crystal; space group; system; functional; remark; result
LiCu₂Au; I4̄m2; biaxially strained by +2.4% in the (110) plane, cell otherwise fixed; r²SCAN; -; "density of states within about 0.2 eV of the Fermi level 0.258 states/eV per atom; mean Fermi velocity 10.12 10⁵ m/s; energy relative to the unstrained cell 11.28 meV/atom; mean in-plane stress, positive in tension 5.340 GPa"
WZrGe; I4/mmm; -; GGA-PBEsol; -; density of states within about 0.2 eV of the Fermi level 0.472 states/eV per atom
Zn₂AuCdY₄; Pmm2; biaxial ε∥ = +1.5%, (100) plane; GGA-PBEsol; -; "density of states within about 0.2 eV of the Fermi level 0.899 states/eV per atom; energy relative to the unstrained cell 2.699 meV/atom; mean in-plane stress, positive in tension 1.312 GPa"
Ti3Mo4; I4/mmm; -; HSEsol; -; density of states within about 0.2 eV of the Fermi level 0.737 states/eV per atom
Ga₂Mg₅Ca; Immm; -; TM; -; density of states within about 0.2 eV of the Fermi level 0.380 states/eV per atom
AlGeSb; P3̄m1; lattice fixed to that of GaGeSb; r²SCAN; -; density of states within about 0.2 eV of the Fermi level 0.057 states/eV per atom
NiVSi; P6₃/mmc; -; r²SCAN; -; "density of states within about 0.2 eV of the Fermi level 0.867 states/eV per atom; shear modulus (Hill average) 88.33 GPa; Young's modulus (Hill average) 233.6 GPa; energy relative to the Pnma structure 100.8 meV/atom; Poisson's ratio (Hill average) 0.323; longitudinal speed of sound in a polycrystal 7.226 km/s"
BiCuAg; I4/mmm; -1.2% uniaxial strain parallel to [100]; HSE; -; density of states within about 0.2 eV of the Fermi level 0.348 states/eV per atom
Cl; I4/mmm; -; DFT-LDA; -; "density of states within about 0.2 eV of the Fermi level 0.388 states/eV per atom; mean Fermi velocity 12.50 10⁵ m/s"
Al2Zr2TeSe; P4mm; -; OFR2; -; density of states within about 0.2 eV of the Fermi level 0.688 states/eV per atom
BiIn; P4/nmm; biaxially strained by -3.6% in the (100) plane, cell otherwise fixed; MS0; doubtful; "density of states within about 0.2 eV of the Fermi level 0.223 states/eV per atom; mean Fermi velocity 7.243 10⁵ m/s; energy relative to the unstrained cell 23.11 meV/atom"
AlTaGe; Cmcm; -; HSE; -; density of states within about 0.2 eV of the Fermi level 0.192 states/eV per atom
VPtSe4; C2/m; on the lattice of MnPtSe4; rev-vdW-DF2; -; "density of states within about 0.2 eV of the Fermi level 0.455 states/eV per atom; spin polarisation near the Fermi level 64.96 %; largest spin moment on one atom 1.318 μB"
CuThPO; P4/nmm; biaxial ε∥ = +2%, (110) plane; GAM; -; "density of states within about 0.2 eV of the Fermi level 0.059 states/eV per atom; energy relative to the unstrained cell 7.577 meV/atom; mean in-plane stress, positive in tension 4.187 GPa"
Cu₂HgBaP₂; P3̄m1; -; rSCAN; -; density of states within about 0.2 eV of the Fermi level 0.223 states/eV per atom
CrV₂Ti; Immm; -; HSE; -; "density of states within about 0.2 eV of the Fermi level 0.910 states/eV per atom; mean Fermi velocity 3.536 10⁵ m/s"
Ge₃SiC₂; P1; pressurized to 5 GPa; rMS-RPBEl; -; density of states within about 0.2 eV of the Fermi level 0.066 states/eV per atom
Zr₃S₃Se₂Te; P3m1; biaxial ε∥ = -0.8%, (0001) plane; TM; -; density of states within about 0.2 eV of the Fermi level 0.197 states/eV per atom
PdIrGe; P4/nmm; biaxial ε∥ = +1%, (100) plane; DFT-LDA; -; density of states within about 0.2 eV of the Fermi level 0.658 states/eV per atom
AlB₄NP₄; R3m; pressurized to 5 GPa; HSE; -; density of states within about 0.2 eV of the Fermi level 0.129 states/eV per atom
BiPu₄N₃; Pm3̄m; -; rVV10; -; "density of states within about 0.2 eV of the Fermi level 2.145 states/eV per atom; spin polarisation near the Fermi level 99.11 %; largest spin moment on one atom 4.702 μB"
NiSc₂Mg; P4/mmm; -; r²SCAN+SOC; -; density of states within about 0.2 eV of the Fermi level 0.720 states/eV per atom
Al₄CuNb₅; P4/mmm; -; optPBE-vdW; -; density of states within about 0.2 eV of the Fermi level 0.618 states/eV per atom
Cr2W5; C2/m; +2.4% biaxial strain in the (010) plane; r²SCAN; -; "density of states within about 0.2 eV of the Fermi level 0.489 states/eV per atom; energy relative to the unstrained cell 29.44 meV/atom; mean in-plane stress, positive in tension 12.95 GPa"
AuMgCaSi₂; I4̄m2; lattice fixed to that of SrMgAuSi₂; GGA-PBEsol; -; "density of states within about 0.2 eV of the Fermi level 0.225 states/eV per atom; shear modulus (Hill average) 39.72 GPa; Young's modulus (Hill average) 98.47 GPa; elastic constant C11 112.6 GPa; elastic constant C12 24.72 GPa; elastic constant C13 39.50 GPa"
NbVN; P4/nmm; -; GGA-PBEsol; -; "density of states within about 0.2 eV of the Fermi level 0.443 states/eV per atom; shear modulus (Hill average) 158.0 GPa; Young's modulus (Hill average) 400.0 GPa; elastic constant C12 213.2 GPa; elastic constant C13 162.4 GPa; elastic constant C33 481.2 GPa"
Pb₄Ti₅; I4/mmm; lattice fixed to that of Ti₅In₄; r²SCAN; -; "density of states within about 0.2 eV of the Fermi level 0.725 states/eV per atom; spin polarisation near the Fermi level -5.33 %; largest spin moment on one atom 0.544 μB"
NbRbCsCl₄Br₂; I4̄m2; +3% strain along [001], no Poisson relaxation; r²SCAN-L; -; density of states within about 0.2 eV of the Fermi level 1.298 states/eV per atom
PtNbS₄; P2/m; -; DFT-LDA; -; density of states within about 0.2 eV of the Fermi level 0.588 states/eV per atom
Ir₂SrSi₂; I4/mmm; -1.5% uniaxial strain parallel to [100]; vdW-DF-C09; -; "density of states within about 0.2 eV of the Fermi level 0.283 states/eV per atom; energy relative to the unstrained cell 2.848 meV/atom; uniaxial stress, positive in tension -3.324 GPa"
Fe₃CrTe₄; P4̄3m; biaxial ε∥ = -3%, (001) plane; r²SCAN; -; "density of states within about 0.2 eV of the Fermi level 0.850 states/eV per atom; spin polarisation near the Fermi level -2.63 %; largest spin moment on one atom 2.749 μB"
ZnPb4Se2Te3; C2/m; on the lattice of ZnHg4Se2Te3; OFR2; -; density of states within about 0.2 eV of the Fermi level 0.049 states/eV per atom